Sr2MgGa3Sn4 (C222), Bi substituting for Sn (site 1 of 3), 1 in 12
functional: TM
remark: doubtful: it includes the strain energy of another functional's geometry
substitution energy: 0.4 eV

CdTe (cadmium telluride), Fe substitutional on Cd (FeCd), 1 in every 16 substituted
functional: PBEsol
net spin moment of the cell: 4 μB
largest spin moment on one atom: 3.007 μB

Cr1 I6 Li1 Rb2 (No. 164)
functional: r²SCAN
volume: 39 Å³/atom

Cr1 Mo8 (100) (No. 139), 9.3 Å thick film
functional: HSEsol
work function: 4.0 eV